Calculated properties

Within transition-state theory on optB88-vdW//r²SCAN+rVV10, the reaction O-H* + MoO2Cl2 → O-MoO2Cl* + HCl at a full inhibitor layer of (dimethylamino)trimethylsilane (bound by SiMe3(NMe2) + H* → SiC3H9* + C2H7N; 2.5 per nm²) on amorphous HfO2 with 6.7 OH/nm² (supercell area 1.19 nm², p_gas = 10 Pa) (remark: not checked against measurements; an unconfirmed saddle; one patch of a glass that a learned potential made; with estimated vibrations) is found to have a log10 of the net turnover frequency in s⁻¹ at 250 °C, neglecting competing reactions of 1.9, a log10 of the net turnover frequency in s⁻¹ at 400 °C, neglecting competing reactions of 1.3 and a log10 of the net turnover frequency in s⁻¹ at 550 °C, neglecting competing reactions of 1.0.